Computed values

According to r²SCAN-D4//rev-vdW-DF2, solid Al(C4H11N)(Me)Cl2 (C4H11N has SMILES CC(C)(C)N) (molecular crystal, space group P212121, 4 formula units per primitive cell) (remark: the same calculation in rev-vdW-DF2 missed its lab check on differences between like compounds) has a sublimation energy excluding zero-point and thermal contributions of 105.7 kJ/mol, a Δ_subH at 298 K of 100.7 kJ/mol and a dispersion component (D4) of the static energy of sublimation of 43.5 kJ/mol. At the RPBE//rev-vdW-DF2 level, the Si2H6* → SiH3SiH2* + H* step on ruthenium/silicon-terminated CsCl-type RuSi(110) (remark: not checked against measurements; an adsorbate has partly split; a bond is so stretched that an adsorbate may be little more than its pieces) shows a reaction energy at infinite separation of the adsorbed species of 0.14 eV. According to harmonic transition-state theory on rev-vdW-DF2, the H-transfer step from adsorbed CH3CHCH2 to the Ru(0001) surface, CH3CHCH2* → CH3CHCH* + H* (remark: this method missed its lab check on barriers) has a log₁₀ of the forward rate constant kf (s⁻¹) at 200 °C of 11.6, a log₁₀ of the forward rate constant kf (s⁻¹) at 300 °C of 11.9, a log₁₀ of the forward rate constant kf (s⁻¹) at 400 °C of 12.1, a log10 of the backward rate constant in site⁻¹ s⁻¹ at 300 °C and unit coverages of 7.7 and a log10 of the reaction probability per incident gas molecule at 300 °C of 0.0. At the r²SCAN+rVV10 level, the reaction WF6 → WF5* + F* at a full inhibitor layer of (dimethylamino)trimethylsilane (bound by SiMe3(NMe2) + H* → SiC3H9* + C2H7N; 2.8 per nm²), less one molecule per cell, on amorphous SiO2 with 4.1 OH/nm² (1.45 nm² cell) (remark: not checked against measurements; an unconfirmed saddle; one patch of a glass that a learned potential made; the slab has a lower form) shows an apparent barrier (transition state vs. separated reactants) of 0.18 eV, an Ea from the adsorbed state of 0.59 eV and an ETS(inhibited) − ETS(uninhibited), each at its best site of -0.10 eV. At the LDA level, sphalerite-type GaN with Zr occupying 18.8% of the cation sublattice and compensating vacancies occupying 6.25% of it (stress-free, one quasi-random Ga36Zr9N48 cell) (remark: not checked against measurements) shows an a-axis lattice parameter of 4.523 angstrom. At the r²SCAN+rVV10 level, H2S adsorbed on hydroxylated monoclinic HfO2(-111), with 2.3 terminal OH, 2.3 bridging OH and 2.3 H2O per nm² (coverage 0.76 per nm², intact) (remark: at best metastable, as a reacted form is lower in r2SCAN+rVV10) shows a net QTAIM charge of the adsorbate of 0.06 e and an adsorption-induced vacuum level shift of -0.28 eV. At the ωB97M-V//ωB97X-D3(BJ) level, gaseous OsH2 (name: osmium dihydride) shows an Os 5d weight in the excess-electron MO of the relaxed anion of 49 %, an Os 6s weight in the excess-electron MO of the relaxed anion of 48 % and a root-mean-square (RMS) radius of the orbital occupied by the extra electron in the geometry-optimized anion of 1.7 angstrom. At the HSE level, the oxygen vacancy in β-Ga2O3 in C2/m, monoclinic (on the O site with 3 Ga neighbours at a mean 1.87 Å, net spin 1 μB at charge +1 and 0 μB at charge 0, in a metastable form at charge +1) (remark: one charge is never the lowest (negative U); such values missed their lab check) shows a PL band width W(0 K) for electron capture by the +1 state of 0.53 eV. At the r²SCAN with HSE06 band edges level, an yttrium substitutional on indium in InAl7N8 in Cm, monoclinic (an ordered alloy, with chemical potentials relative to the elements of -3.73 eV for Y and 0 eV for In) (remark: not checked against measurements) shows a defect formation energy at the valence band maximum (q = 0) of 1.71 eV and a midgap formation energy of 1.71 eV. According to ωB97M-V/C-PCM//B3LYP-D4, the aqueous cleavage of the Ti-O bond of TiF3-OTi(OH)3 (a cluster model of TiO2) by HF2⁻ (3 further explicit waters, etchant at 1 mol/L, a path on which the metal first binds the new group) (remark: this method missed its lab check; includes the metal's uptake of water; the metal may hold too few waters; forms with a further bridge, which can be much lower, were left out) has a ΔG of the reactant complex vs. separated reactants (25 °C) of -42.9 kJ/mol, a relative Gibbs energy of TS1 (Ti-F bond forming and H transfer, 25 °C, separated reactants taken as zero) of -15.8 kJ/mol, a ΔG(INT1) at 25 °C relative to separated reactants (scissile bond intact, incoming non-water ligand coordinated to the metal) of -47.5 kJ/mol, a relative Gibbs energy of TS2 (Ti-F formation and H transfer, 25 °C, separated reactants = 0) of -43.3 kJ/mol, a ΔG(IM2) relative to isolated reactants (bond unbroken, new metal-bound group other than H₂O, T = 25 °C) of -78.4 kJ/mol and a free energy of the H-transfer transition state TS3 relative to the isolated reactants at 25 °C of -71.1 kJ/mol. According to RPBE on rescaled r²SCAN geometries, F trapped at a vacancy of Ru in RuAl in Pm-3m, cubic (F next to 2 Al and 2 Ru, including the vacancy's formation, F taken from HF with release of H2, removed Ru referred to the pure element) (remark: not checked against measurements) has a solution energy without ZPE correction of 2.73 eV and a ΔE_sol (with r2SCAN ZPE correction) of 2.66 eV. At the CCSD(T)//ωB97X-D3(BJ) level, the gas-phase ion-pair formation e⁻ + GeH2(vinyl) → GeH2⁻ + C2H3⁺ + e⁻ (remark: not checked against measurements) shows a 0 K thermochemical threshold energy of 10.12 eV. According to HSE06-D3(BJ)//r²SCAN+rVV10, the etch step (*Si)SiI3 + HF(g) + H2O(g) → *SiH + H2O(g) + SiI3F(g) (HF breaking the last Si-Si back bond, with H2O as the proton's relay) on hydrogen-terminated silicon (111) with one Si-H bond per top-layer atom (1.15 nm² cell) (remark: its k-points omit Γ, so the gap may be too wide) has a computed gap between the highest occupied and lowest unoccupied levels of the thin slab before reaction, including surface states of 1.85 eV, a pre-reaction highest occupied energy level of the slab with respect to vacuum of -5.55 eV, an E_LUMO (slab, before reaction, vs. vacuum) of -3.69 eV, a computed band gap Eg of the thin slab after reaction (surface states included, any gas-phase product removed) of 1.85 eV, an E_HOMO − E_vac of the slab (after the step, any gaseous product desorbed) of -5.27 eV and a lowest unoccupied orbital energy ε_LUMO of the slab relative to E_vac (post-step, any volatile product removed) of -3.42 eV. According to transition-state theory on rev-vdW-DF2//r²SCAN+rVV10, the reaction [C2H3O2]* + Ru(dmbd)(CO)3 → [C2H3O2]Ru(dmbd)(CO)2* + CO (Ru(dmbd)(CO)3 = tricarbonyl(2,3-dimethylbutadiene)ruthenium) at a full inhibitor layer of acetic acid (bound by AcOH → C2H3O2* + ½ H2; 6.7 per nm²) on bare Cu(111) (1.48 nm² cell, gas at 10 Pa) (remark: not checked against measurements; an unconfirmed saddle; with estimated vibrations) has a log10 of the net turnover frequency in s⁻¹ at 150 °C, neglecting competing reactions of -23.6, a log10 of the net turnover frequency in s⁻¹ at 250 °C, neglecting competing reactions of -19.7 and a log10 of the net turnover frequency in s⁻¹ at 350 °C, neglecting competing reactions of -17.1. According to LDA, an SnS-type monolayer of SnTe (at -4% biaxial strain, in a form with no polar shift, on the polar form's lattice) (remark: not checked against measurements; it has no polar well) has a total energy with respect to the polar structure of 0.00 meV per 4-atom cell. At the r²SCAN-D4/SMD//B3LYP-D4 level, the Hf(OH)3-NHHf(OH)3 + OH⁻ reaction in water (Hf–N cleavage, cluster model of an oxidized Hf nitride surface) (3 further explicit waters, etchant at 1 mol/L, hydrolysis) (remark: this method missed its lab check; the metal has fewer neighbors than in many solids, so may react far more easily than its film; the metal may hold too few waters; ωB97M-V's barriers on metals are below measured ones; forms with a further bridge, which can be much lower, were left out) shows an effective activation Gibbs energy at 25 °C (maximum rise above the lowest preceding minimum, reactants included) of 41.7 kJ/mol and a log10 of the per-bond transition state theory rate in s⁻¹ at 25 °C in 1 M etchant of 5.5. At the PBEsol on r²SCAN geometries level, an intrinsic-type stacking fault lying on (111) in substitutionally disordered ZB-Ga0.25Al0.75Sb (without segregation) (remark: the same calculation in r2SCAN missed its lab check) shows a stacking fault energy of 25.7 mJ/m². At the B2GP-PLYP-D3(BJ)//ωB97X-D3(BJ) level, the gas-phase dissociative electron attachment e⁻ + AlH(OMe)2 → Al(OMe)2 + H⁻ (remark: not checked against measurements) shows a 0 K thermochemical threshold energy of 3.08 eV. At the LAK ΔSCF on r²SCAN geometries level, a Ga atom (with a share of the trapped electrons; neighbours O at 1.86, 1.90 and 1.97 Å; nearest metal Zn at 2.46 Å; 3.35 Å from the defect) at interstitial H (charge -1; as a hydroxyl; nearest metals Ga at 2.3 Å, Zn at 2.8 Å, Ga at 3.0 Å, Ga at 3.1 Å and Ga at 3.1 Å) in amorphous Ga-Zn mixed oxide with a molar Ga-to-Zn ratio of 5:1 (remark: not checked against measurements; a learned potential made the glass; metals trap two of the electrons, and in HSE06 such forms are almost never as stable as charge +1; without the cell's charged background, about 0.2 eV higher per unit of positive charge) shows a ΔBE(Ga 2p) relative to the Ga mean in the defect-free film of -0.87 eV. According to LDA, a perovskite SrHfO3 supercell of 8 formula units with 1 Hf vacancy and 2 O vacancies (lowest arrangement found, stress-free, space group P1, pseudocubic axes a ≤ b ≤ c) (remark: not checked against measurements) has a cell length a of 4.010 angstrom, a unit-cell dimension b of 4.013 angstrom, a c lattice parameter of 4.083 angstrom, a cell volume per formula unit of 65.68 Å³, a mean bridging-anion bond angle between neighbouring octahedra of 156.4 deg and a largest departure of a unit-cell angle from 90° of 1.2 deg. At the HISS level, a palladium substitutional on silicon in zinc-blende SiGe (an ordered alloy, net spin 1 μB at charge -1 and 0 μB at charge -2) (remark: the spin is unsure; this method missed its lab check) shows a trap level Et − Ev (-/2-) of 1.25 eV and a trap depth Ec − Et (-/2-) of 0.10 eV. According to RPBE//r²SCAN+rVV10, the ligand transfer F* + HCl → Cl* + HF, which hands Cl to a top Al atom (originally bonded to 3 O and 3 F) on fluorinated α-Al2O3(0001), θ(F) = 15.3 nm⁻² (1.37 nm² cell) (remark: not checked against measurements) has an E_ads before reaction (negative = bound) of 0.05 eV, an energy change of reaction, separated reactants to products after desorption of 1.30 eV, an E(adsorbed products) − E(separated reactants) of 1.35 eV and a product desorption energy of -0.06 eV. At the r²SCAN with half a core hole level, an O atom (of a hydroxyl; neighbours Zn at 2.04 Å (which has 4 O), In at 2.13 Å (5 O), Zn at 2.36 Å (5 O); H at 0.971 Å; 0.97 Å from the defect) at interstitial H (charge +1; as a hydroxyl; nearest metals Zn at 2.4 Å, Zn at 2.5 Å, In at 2.6 Å, Zn at 2.7 Å and Zn at 3.0 Å) in non-crystalline In–Ga–Zn oxide with [In]:[Ga]:[Zn] = 1:3:2 (1 eV broadening, energy scale calibrated to ZnO's measured peak) (remark: such values missed their lab check; a learned potential made the glass) shows an onset energy of the oxygen K-edge NEXAFS spectrum at the 0.25 Mb level of 533.23 eV, a center of gravity of the O K-edge absorption from 528 to 548 eV of 539.77 eV, an energy position of peak 1 of 3 in the O K-edge X-ray absorption near-edge structure of 537.7 eV, an O K-edge NEXAFS peak energy (2nd peak out of 3) of 540.4 eV and an E_peak (O K-edge absorption, peak 3 of 3) of 546.7 eV. At the r²SCAN level, an O atom (bonded to 2 In and 1 Ga; 3.35 Å from the defect) at interstitial H (charge +1; as a hydroxyl; nearest metals Ga at 2.3 Å, Zn at 2.4 Å, Zn at 2.5 Å, Ga at 2.6 Å and Zn at 3.2 Å) in amorphous phase of InGaZnO4 (3 K/ps quench) (remark: not checked against measurements; a learned potential made the glass; without the cell's charged background, about 0.2 eV higher per unit of positive charge; with the core hole its sign may differ) shows an O 1s XPS binding energy shift (initial-state approximation) referenced to the mean of all O sites in the defect-free film of 0.22 eV and an O 1s binding energy shift in the initial-state approximation, relative to the same atom without the defect of -0.02 eV.